Computed values

[GGA-PBE] In2GaAs3 (space group Imm2), +2% biaxial strain in the (001) plane, other dimensions held: mean distance to the nearest neighbour = 2.592 Å, shortest distance from As to its first shell of neighbours = 2.532 Å, longest distance from As to its first shell of neighbours = 2.709 Å
[r²SCAN] Ga₄TeSeS₂, sheet: mean distance to the nearest neighbour = 2.397 Å, height between the outermost atoms = 5.021 Å, lattice constant a = 3.768 Å, lattice constant b = 6.481 Å, mean distance from the Ga site to its 4 nearest neighbours = 2.450 Å
[GGA-PBEsol] Hf2TiC3 (space group Immm), on the lattice of Hf2ZrC3: mean distance to the nearest neighbour = 2.295 Å, mean distance from the Ti site to its 6 nearest neighbours = 2.292 Å
[GGA-PBEsol] ZrMoSiGe (space group Pmm2), in the unit cell of ZrTiSiGe: mean distance to the nearest neighbour = 2.638 Å, mean distance from the Mo site to its 12 nearest neighbours = 2.830 Å
[GGA-PBEsol] SnCdSeTe (space group Pm), in the unit cell of SnGeSeTe: mean distance to the nearest neighbour = 2.822 Å, mean distance from the Cd site to its 4 nearest neighbours = 2.877 Å
[GGA-PBE] W₄CoP (space group P4/mcc), in the unit cell of Nb₄CoP: mean distance to the nearest neighbour = 2.577 Å, mean distance from the W site to its 15 nearest neighbours = 2.995 Å
[GGA-PBEsol] selenium (space group Pmma), ε_biax = +2.4% in the (100) plane, all other strains zero: mean distance to the nearest neighbour = 2.659 Å, shortest distance from Se to its first shell of neighbours = 2.659 Å, longest distance from Se to its first shell of neighbours = 3.029 Å
[PBE+D3(BJ)] WMoS2Te2 (space group P3m1), +4.5% biaxial strain in the (0001) plane, other dimensions held: mean distance to the nearest neighbour = 2.554 Å, shortest distance from Te to its first shell of neighbours = 2.736 Å, longest distance from Te to its first shell of neighbours = 2.741 Å
[GGA-PBE] MgZnO2 (space group R3m), +1.5% biaxial strain in the (0001) plane, other dimensions held: mean distance to the nearest neighbour = 2.009 Å, shortest distance from O to its first shell of neighbours = 2.007 Å, longest distance from O to its first shell of neighbours = 2.033 Å
[GGA-PBE] Sc₅N₄P (space group I4/m), ε_biax = +2.25% in the (001) plane, all other strains zero: mean distance to the nearest neighbour = 2.236 Å, shortest distance from P to its first shell of neighbours = 2.380 Å, longest distance from P to its first shell of neighbours = 2.568 Å
[GGA-PBEsol] CuMnO₂ (space group P-1), ε_biax = +2.4% in the (100) plane, all other strains zero: mean distance to the nearest neighbour = 1.872 Å, shortest distance from Cu to its first shell of neighbours = 1.855 Å, longest distance from Cu to its first shell of neighbours = 1.856 Å
[GGA-PBE] MgZn₃Cd₂O₆ (space group Cm), ε_biax = +2% in the (100) plane, all other strains zero: mean distance to the nearest neighbour = 2.059 Å, shortest distance from Cd to its first shell of neighbours = 2.222 Å, longest distance from Cd to its first shell of neighbours = 2.271 Å
[GGA-PBEsol] BaPtP (space group P2₁3), ε = +3% along [111], all other strain components zero: mean distance to the nearest neighbour = 2.625 Å, shortest distance from P to its first shell of neighbours = 2.366 Å, longest distance from P to its first shell of neighbours = 2.386 Å
[r²SCAN] ScCdGe (space group P63mc), on the lattice of ScAuGe: mean distance to the nearest neighbour = 2.656 Å, mean distance from the Cd site to its 7 nearest neighbours = 2.795 Å
[GGA-PBEsol] CZTS (space group I-4), ε_biax = +2% in the (001) plane, all other strains zero: mean distance to the nearest neighbour = 2.338 Å, shortest distance from Cu to its first shell of neighbours = 2.312 Å, longest distance from Cu to its first shell of neighbours = 2.316 Å
[GGA-PBEsol] ordered InP₀.₂₅As₀.₇₅ (space group R3m), ε_biax = +4.5% in the (0001) plane, all other strains zero: mean distance to the nearest neighbour = 2.657 Å, shortest distance from In to its first shell of neighbours = 2.590 Å, longest distance from In to its first shell of neighbours = 2.714 Å
[rev-vdW-DF2] carbon (space group R-3m), ε_biax = +2% in the (0001) plane, all other strains zero: mean distance to the nearest neighbour = 1.454 Å, shortest distance from C to its first shell of neighbours = 1.454 Å, longest distance from C to its first shell of neighbours = 1.454 Å
[GGA-PBEsol] TiSiC₂ (space group Cm), in the unit cell of HfSiC₂: mean distance to the nearest neighbour = 2.005 Å, mean distance from the Ti site to its 4 nearest neighbours = 2.084 Å
[GGA-PBEsol] TaSb₂BiO₁₀ (space group Amm2), in the unit cell of TaSb₂VO₁₀: mean distance to the nearest neighbour = 1.895 Å, mean distance from the Bi site to its 5 nearest neighbours = 2.017 Å
[GGA-PBEsol] Mg2OsH6 (space group Fm-3m), +3% biaxial strain in the (111) plane, other dimensions held: mean distance to the nearest neighbour = 1.846 Å, shortest distance from Mg to its first shell of neighbours = 2.356 Å, longest distance from Mg to its first shell of neighbours = 2.408 Å
[GGA-PBEsol] YSc₅N₆ (space group P-3m1), ε_biax = +2.4% in the (0001) plane, all other strains zero: mean distance to the nearest neighbour = 2.298 Å, shortest distance from N to its first shell of neighbours = 2.290 Å, longest distance from N to its first shell of neighbours = 2.384 Å
[GGA-PBE] ordered AgBr₀.₅I₀.₅ (space group C2/m), sheared by +1.2% between the [010] and [100] axes: mean distance to the nearest neighbour = 2.891 Å, shortest distance from I to its first shell of neighbours = 2.910 Å, longest distance from I to its first shell of neighbours = 3.162 Å
[GGA-PBE] orthorhombic MnAl₆, ε_biax = +2.25% in the (001) plane, all other strains zero: mean distance to the nearest neighbour = 2.534 Å, shortest distance from Al to its first shell of neighbours = 2.460 Å, longest distance from Al to its first shell of neighbours = 3.052 Å
[GGA-PBE] NbMoSe₄, sheet, biaxial strain ε∥ = +1.5%: mean distance to the nearest neighbour = 2.574 Å, height between the outermost atoms = 3.335 Å, shortest distance from Se to its first shell of neighbours = 2.566 Å, longest distance from Se to its first shell of neighbours = 2.621 Å
[GGA-PBE] NbMo2CN2 (space group P3m1), +4.5% shear strain between [0001] and [11-20]: mean distance to the nearest neighbour = 2.148 Å, shortest distance from Mo to its first shell of neighbours = 2.128 Å, longest distance from Mo to its first shell of neighbours = 2.266 Å
[r²SCAN] TaW₃GeSi₇ (space group Cm), ε = +4.5% along [010], all other strain components zero: mean distance to the nearest neighbour = 2.620 Å, shortest distance from Si to its first shell of neighbours = 2.590 Å, longest distance from Si to its first shell of neighbours = 2.739 Å
[LDA] stishovite (SiO2) (space group P42/mnm), +3.6% shear strain between [100] and [001]: mean distance to the nearest neighbour = 1.743 Å, shortest distance from O to its first shell of neighbours = 1.743 Å, longest distance from O to its first shell of neighbours = 1.798 Å
[r²SCAN] SrPbTi₂O₆ (space group I-42m), in the unit cell of SrPbSn₂O₆: mean distance to the nearest neighbour = 2.190 Å, mean distance from the Ti site to its 6 nearest neighbours = 2.033 Å
[GGA-PBEsol] ordered Sc₀.₅Ga₀.₅N (space group P-3m1), in the unit cell of ScAlN₂: mean distance to the nearest neighbour = 2.128 Å, mean distance from the Ga site to its 6 nearest neighbours = 2.107 Å
[GGA-PBE] PdPtSbNa (space group P3m1), on the lattice of PdPtSbBi: mean distance to the nearest neighbour = 2.760 Å, mean distance from the Na site to its 6 nearest neighbours = 2.870 Å
[GGA-PBE] fluorite-type tin dioxide: mean distance to the nearest neighbour = 2.221 Å, lattice constant a = 5.129 Å, mean distance from the Sn site to its 8 nearest neighbours = 2.221 Å
[GGA-PBE] TiTaCN (space group R3m), in the unit cell of TiWCN: mean distance to the nearest neighbour = 2.145 Å, mean distance from the Ta site to its 6 nearest neighbours = 2.185 Å